Computed values

RbPdF5 (Imma) by r2SCAN shifted to the HSE06 gap -> calculated onset above band gap 0.78 eV, onset of direct absorption at 10 per μm 2.96 eV, direct absorption at 589 nm 0.00 per μm, efficiency of an ideal solar cell 0.5 μm thick by direct absorption 8.8 %
monoclinic BiGaS6Y2 (P21/m, no. 11) by r2SCAN shifted to the HSE06 gap + spin-orbit coupling -> calculated onset above band gap 0.00 eV, onset of direct absorption at 10 per μm 3.12 eV, direct absorption at 589 nm 0.00 per μm, efficiency of an ideal solar cell 0.5 μm thick by direct absorption 14.8 %
rhombohedral CsO2Tl (R-3m, no. 166) by r2SCAN shifted to the HSE06 gap -> calculated onset above band gap 0.31 eV, onset of direct absorption at 10 per μm 3.23 eV, direct absorption at 589 nm 0.00 per μm, efficiency of an ideal solar cell 0.5 μm thick by direct absorption 12.4 %
monoclinic BaCeCl8Na2 (P2/m, no. 10) by r2SCAN+rVV10 shifted to the HSE06 gap -> calculated onset above band gap 0.44 eV, onset of direct absorption at 10 per μm 2.35 eV, direct absorption at 589 nm 3.0 per μm, efficiency of an ideal solar cell 0.5 μm thick by direct absorption 18.3 %
KAgZrTe3 (P21/m) by r2SCAN+rVV10 shifted to the HSE06 gap -> calculated onset above band gap 0.32 eV, onset of direct absorption at 10 per μm 1.58 eV, direct absorption at 589 nm 12 per μm, efficiency of an ideal solar cell 0.5 μm thick by direct absorption 14.7 %
monoclinic I4Zr (C2/c, no. 15) by r2SCAN shifted to the HSE06 gap + spin-orbit coupling -> calculated onset above band gap 0.18 eV, onset of direct absorption at 10 per μm 2.69 eV, direct absorption at 589 nm 0.00 per μm, efficiency of an ideal solar cell 0.5 μm thick by direct absorption 12.7 %
monoclinic CoLiS3U (P21/m, no. 11) by r2SCAN shifted to the HSE06 gap -> calculated onset above band gap 0.07 eV, onset of direct absorption at 10 per μm 1.47 eV, direct absorption at 589 nm 26 per μm, efficiency of an ideal solar cell 0.5 μm thick by direct absorption 27.8 %
Cs2YNpSe4 (P2/m) by r2SCAN+rVV10 shifted to the HSE06 gap -> calculated onset above band gap 0.02 eV, onset of direct absorption at 10 per μm 2.42 eV, direct absorption at 589 nm 6.3 per μm, efficiency of an ideal solar cell 0.5 μm thick by direct absorption 29.2 %
ilmenite AgO3Sb (R-3, no. 148) by r2SCAN shifted to the HSE06 gap -> calculated onset above band gap 0.62 eV, onset of direct absorption at 10 per μm 4.15 eV, direct absorption at 589 nm 0.80 per μm, efficiency of an ideal solar cell 0.5 μm thick by direct absorption 16.3 %
demicheleite-(Br) (BiBrS) by r2SCAN shifted to the HSE06 gap + spin-orbit coupling -> calculated onset above band gap 0.14 eV, onset of direct absorption at 10 per μm 2.61 eV, direct absorption at 589 nm 0.00 per μm, efficiency of an ideal solar cell 0.5 μm thick by direct absorption 17.0 %
triclinic F2Fe2O12P3Sr2 (P-1, no. 2) by r2SCAN+U shifted to the HSE06 gap -> calculated onset above band gap 0.02 eV, onset of direct absorption at 10 per μm 0.79 eV, efficiency of an ideal solar cell 0.5 μm thick by direct absorption 23.6 %
tetragonal AsBaBiCa2 (P4mm, no. 99) by r2SCAN shifted to the HSE06 gap + spin-orbit coupling -> calculated onset above band gap 0.13 eV, onset of direct absorption at 10 per μm 2.08 eV, direct absorption at 589 nm 12 per μm, efficiency of an ideal solar cell 0.5 μm thick by direct absorption 28.1 %
tetragonal CaMnO6SrTi (P4mm, no. 99) by r2SCAN+U shifted to the HSE06 gap -> calculated onset above band gap 0.54 eV, onset of direct absorption at 10 per μm 2.86 eV, direct absorption at 589 nm 0.022 per μm, efficiency of an ideal solar cell 0.5 μm thick by direct absorption 11.1 %
orthorhombic Ba4PoSe3 (Pmmm, no. 47) by r2SCAN+rVV10 shifted to the HSE06 gap -> calculated onset above band gap 0.22 eV, onset of direct absorption at 10 per μm 3.00 eV, direct absorption at 589 nm 0.00 per μm, efficiency of an ideal solar cell 0.5 μm thick by direct absorption 11.4 %
orthorhombic Ba2La2Se5 (Cmce, no. 64) by r2SCAN+rVV10 shifted to the HSE06 gap -> calculated onset above band gap 0.09 eV, onset of direct absorption at 10 per μm 3.28 eV, direct absorption at 589 nm 0.00 per μm, efficiency of an ideal solar cell 0.5 μm thick by direct absorption 14.7 %
monoclinic CrCsO4Sr (P21/m, no. 11) by r2SCAN+U shifted to the HSE06 gap -> calculated onset above band gap 0.27 eV, onset of direct absorption at 10 per μm 5.10 eV, direct absorption at 589 nm 0.00 per μm, efficiency of an ideal solar cell 0.5 μm thick by direct absorption 5.7 %
monoclinic CsKNpS3 (C2/c, no. 15) by r2SCAN+rVV10 shifted to the HSE06 gap -> calculated onset above band gap 0.16 eV, onset of direct absorption at 10 per μm 2.45 eV, direct absorption at 589 nm 0.00 per μm, efficiency of an ideal solar cell 0.5 μm thick by direct absorption 14.4 %
Ba2CoRuO6 (C2/m) by r2SCAN+U shifted to the HSE06 gap -> calculated onset above band gap 0.13 eV, onset of direct absorption at 10 per μm 2.48 eV, direct absorption at 589 nm 0.00 per μm, efficiency of an ideal solar cell 0.5 μm thick by direct absorption 13.5 %
monoclinic EuFr2O7P2 (C2/c, no. 15) by r2SCAN shifted to the HSE06 gap -> calculated onset above band gap 1.10 eV, onset of direct absorption at 10 per μm 4.46 eV, direct absorption at 589 nm 0.00 per μm, efficiency of an ideal solar cell 0.5 μm thick by direct absorption 1.7 %
stannite Cu2CdGeSe4 (I-42m) by r2SCAN shifted to the HSE06 gap -> calculated onset above band gap 0.01 eV, onset of direct absorption at 10 per μm 1.81 eV, direct absorption at 589 nm 19 per μm, efficiency of an ideal solar cell 0.5 μm thick by direct absorption 27.0 %
rhombohedral HfI6In2 (R-3, no. 148) by r2SCAN+rVV10 shifted to the HSE06 gap -> calculated onset above band gap 0.09 eV, onset of direct absorption at 10 per μm 2.60 eV, direct absorption at 589 nm 0.00 per μm, efficiency of an ideal solar cell 0.5 μm thick by direct absorption 10.8 %
rhombohedral ordered GeSe0.5S0.5 (R3m, no. 160) by r2SCAN+rVV10 shifted to the HSE06 gap -> calculated onset above band gap 1.10 eV, onset of direct absorption at 10 per μm 2.42 eV, direct absorption at 589 nm 1.6 per μm, efficiency of an ideal solar cell 0.5 μm thick by direct absorption 6.8 %
monoclinic Mo4O24P5 (Cc, no. 9) by r2SCAN+U shifted to the HSE06 gap -> calculated onset above band gap 0.01 eV, onset of direct absorption at 10 per μm 3.26 eV, direct absorption at 589 nm 0.00 per μm, efficiency of an ideal solar cell 0.5 μm thick by direct absorption 16.0 %
monoclinic Co2Na7O6 (Cc, no. 9) by r2SCAN+U shifted to the HSE06 gap -> calculated onset above band gap 0.37 eV, onset of direct absorption at 10 per μm 4.45 eV, direct absorption at 589 nm 0.00 per μm, efficiency of an ideal solar cell 0.5 μm thick by direct absorption 7.9 %